Computed values

crystal	symmetry	functional	result
PtNiTa<sub>4</sub>	#97	mBEEF	volume 16.0 Å3/atom
InGa2AlAs4	Pm	r2SCAN	cell length a 7.078 Å; lattice constant b 4.085 Å; c-axis length 7.086 Å
ZnMgHgBe<sub>3</sub>Te<sub>6</sub>	#8	HSEsol	orientationally averaged effective hole mass (harmonic average) 0.391 mₑ
Zn<sub>3</sub>Hf<sub>2</sub>	#63	PBEsol	Debye characteristic temperature from elastic data 323.7 K